DFT results

r²SCAN run on alpha-MoGe2 finished: compliance coefficient S11 (0 K) = 3.82 1/TPa, compliance coefficient S22 (0 K) = 3.90 1/TPa, compliance coefficient S33 (0 K) = 3.09 1/TPa, compliance coefficient S12 (0 K) = -1.00 1/TPa, compliance coefficient S13 (0 K) = -0.66 1/TPa, compliance coefficient S23 (0 K) = -0.77 1/TPa
r²SCAN + SOC run on SrS2 in I4/mcm finished: Seebeck coefficient S (undoped, DOS scattering, 900 K) = 720 μV K⁻¹
r²SCAN run on BeCdO2 in No. 122 finished: heat of formation = -2.0 eV per atom
r²SCAN run on Y2SiO7C in No. 2, for T = 300 K finished: κL ∥ a (within one 100 nm grain) = 3.8 W m-1 K-1, b-axis lattice thermal conductivity of a single 100 nm grain = 3.4 W m-1 K-1, single-grain lattice thermal conductivity κl (c axis, 100 nm grain) = 3.0 W m-1 K-1
r²SCAN + SOC run on ZnBaSi3O8 in No. 2, holes (remark: The holes are so heavy that they may hop rather than move in bands, which the calculation assumes) finished: Seebeck coefficient S at T = 600 K and doping concentration 1e+18 cm⁻³ = 820 μV K⁻¹, Seebeck coefficient S at T = 600 K and doping concentration 1e+19 cm⁻³ = 621 μV K⁻¹, Seebeck coefficient S at T = 600 K and doping concentration 1e+20 cm⁻³ = 423 μV K⁻¹, Seebeck coefficient S at T = 600 K and doping concentration 1e+21 cm⁻³ = 225 μV K⁻¹
r²SCAN run on BaSiF6 in R-3m (remark: has imaginary modes) finished: ε∞ = 2.16, ionic part of the relative permittivity = 5.16, refractive index = 1.47, optical anisotropy Δn = 0.025, below-gap reflectance = 0.036, optical polarizability = 6.96 Å³ per formula unit
r²SCAN run on bowieite (Rh2S3), for T = 600 K finished: κph = 9.9 W m-1 K-1, phonon thermal conductivity of the isotopically pure crystal = 9.9 W m-1 K-1, lattice thermal conductivity κL for 100 nm grains = 6.3 W m-1 K-1, phonon thermal diffusivity Dph = 3.9 mm²/s, constant-volume heat capacity = 2.53 MJ/(m³ K), specific-heat-weighted anharmonic phonon linewidth in percent of frequency = 0.90
r²SCAN+rVV10 run on Na2Pt(OH)6 in P-3 finished: average Na vibrational frequency ωav = 210 cm-1, average Pt vibrational frequency ωav = 178 cm-1, average O vibrational frequency ωav = 438 cm-1, average H vibrational frequency ωav = 1709 cm-1
r²SCAN run on Ta4N5 in I4/m finished: electron-phonon interaction constant λel-ph = 1.47, partial λ of the lowest three phonon branches relative to λ_tot = 64 %, Tc = 11 K, superconducting Tc from anisotropic theory = 12 K, McMillan Tc = 11 K, Allen-Dynes superconducting critical temperature = 13 K
r²SCAN run on Ti2ZnLa2O8 in No. 115, for T = 300 K finished: median mean free path of heat-carrying phonons = 33 nm, median heat-carrier speed = 3.1 km/s, median lifetime of heat-carrying phonons = 11 ps
r²SCAN+rVV10 run on SnCaSr2Se4 in No. 10, for T = 600 K finished: median mean free path of heat-carrying phonons = 6.8 nm, median heat-carrier speed = 2.0 km/s, median lifetime of heat-carrying phonons = 3.2 ps
r²SCAN run on Al7InN8 in No. 8 finished: mean CLTE (1300 K) = 5.9 ppm/°C
r²SCAN run on Al12W in No. 204 finished: rms vibrational amplitude of tungsten along a single axis at T = 0 K = 0.027 Å, rms vibrational amplitude of aluminum along a single axis at T = 0 K = 0.054 Å
r²SCAN run on GdZnSn2 in P4/nmm finished: rms vibrational amplitude of gadolinium along a single axis at T = 0 K = 0.035 Å, rms vibrational amplitude of zinc along a single axis at T = 0 K = 0.055 Å, rms vibrational amplitude of tin along a single axis at T = 0 K = 0.044 Å
HSE run on SnAgEr in No. 186 finished: relaxation-time-normalized electrical conductivity of the undoped crystal at room temperature = 92 ×10¹⁸ per Ω m s, relaxation-time-normalized electrical conductivity of the undoped crystal at 600 K = 92 ×10¹⁸ per Ω m s, relaxation-time-normalized electrical conductivity of the undoped crystal at 900 K = 93 ×10¹⁸ per Ω m s
r²SCAN+U run on MgMoF6 in R-3 finished: specific isochoric heat capacity cv at T = 298 K = 0.704 J/g·K
HSE06 + SOC run on Si2BAs in I-42d, holes finished: Seebeck coefficient S at T = 600 K and doping concentration 1e+18 cm⁻³ = 543 μV K⁻¹, Seebeck coefficient S at T = 600 K and doping concentration 1e+19 cm⁻³ = 382 μV K⁻¹, Seebeck coefficient S at T = 600 K and doping concentration 1e+20 cm⁻³ = 206 μV K⁻¹, Seebeck coefficient S at T = 600 K and doping concentration 1e+21 cm⁻³ = 78 μV K⁻¹
r²SCAN run on Lu3BiO3 in C2/m finished: axial strain εa (%) at a volume strain of 1% = 0.36, percentage b-axis strain at 1% volumetric strain = 0.19, percent change in lattice parameter c per 1% change in volume = 0.41
r²SCAN run on Ti2SrBaN4 in No. 99 finished: static k value = 28
r²SCAN run on Tl2KRbO2 in No. 8, for T = 300 K finished: median group velocity of heat-carrying phonons along the direction of highest thermal conductivity = 1.1 km/s, τ_median of heat carriers along the axis of largest κ = 7.7 ps
r²SCAN + SOC run on Pr2NCl3 in No. 72, mobile electrons finished: Seebeck coefficient S at T = 900 K and doping concentration 1e+18 cm⁻³ = -749 μV K⁻¹, Seebeck coefficient S at T = 900 K and doping concentration 1e+19 cm⁻³ = -551 μV K⁻¹, Seebeck coefficient S at T = 900 K and doping concentration 1e+20 cm⁻³ = -353 μV K⁻¹, Seebeck coefficient S at T = 900 K and doping concentration 1e+21 cm⁻³ = -160 μV K⁻¹
HSE06 + SOC run on NaKS in No. 62, mobile electrons finished: Seebeck coefficient S at T = 600 K and doping concentration 1e+18 cm⁻³ = -430 μV K⁻¹, Seebeck coefficient S at T = 600 K and doping concentration 1e+19 cm⁻³ = -238 μV K⁻¹, Seebeck coefficient S at T = 600 K and doping concentration 1e+20 cm⁻³ = -84 μV K⁻¹
r²SCAN+rVV10 and r²SCAN run on ZnMgTe2 in No. 26 finished: second-order elastic constant C44 = 14.9 GPa, second-order elastic constant C55 = 13.7 GPa, second-order elastic constant C66 = 15.1 GPa
PBEsol + SOC run on SnHf in No. 198 finished: free-carrier plasma frequency = 3.1 eV, rms Fermi velocity √⟨v_F²⟩ = 0.29 ×10⁶ m/s, Allen–Dynes logarithmically averaged phonon energy = 6.3 meV, root-mean-square phonon energy ħω_2 weighted by electron–phonon coupling = 9.8 meV, electron-phonon coupling constant λ times mean square phonon energy = 110 meV², energy below which phonons contribute 50% of the EPC constant λ = 7.5 meV
r²SCAN run on CaRuO4 in Pbcn finished: rms displacement of Ca along the a axis at 298 K = 0.094 Å, RMS atomic displacement (Ca, b axis, 298 K) = 0.104 Å, u_rms of Ca along c at 298 K = 0.109 Å, rms displacement of Ru along the a axis at 298 K = 0.090 Å, RMS atomic displacement (Ru, b axis, 298 K) = 0.090 Å, u_rms of Ru along c at 298 K = 0.079 Å
r²SCAN run on Lu2Si2O7 in No. 12 finished: frequency of the highest polar LO mode = 1172 cm-1
r²SCAN run on IrMnTiGe in No. 216, for T = 300 K finished: median mean free path of heat-carrying phonons = 48 nm, median heat-carrier speed = 2.8 km/s, median lifetime of heat-carrying phonons = 16 ps
r²SCAN+rVV10 run on AgYTeS in No. 166 finished: average Ag vibrational frequency ωav = 71 cm-1, average Y vibrational frequency ωav = 134 cm-1, average Te vibrational frequency ωav = 98 cm-1, average S vibrational frequency ωav = 242 cm-1
HSE06 + SOC run on TiSrBaSe4 in No. 11, mobile electrons finished: largest ratio of power factor to scattering time at room temperature = 5.6 ×10¹⁰ W/(m K² s), largest ratio of power factor to scattering time at 600 K = 13 ×10¹⁰ W/(m K² s), largest ratio of power factor to scattering time at 900 K = 17 ×10¹⁰ W/(m K² s)
r²SCAN run on Na2SO3 in No. 147 finished: rms vibrational amplitude of sodium along a single axis at T = 298 K = 0.137 Å, rms vibrational amplitude of sulfur along a single axis at T = 298 K = 0.100 Å, rms vibrational amplitude of oxygen along a single axis at T = 298 K = 0.143 Å
r²SCAN run on hexagonal Ga2S3 finished: mean LO phonon frequency ωLO = 33 meV
r²SCAN run on BaP10 in Cmc21, at 600 K finished: third-order anharmonic force in classically sampled thermal configurations as a percent of the harmonic force = 22, four-phonon scattering as a percentage of all scattering of heat-carrying phonons = 19, percentage of κ_lat carried by phonon coherences = 16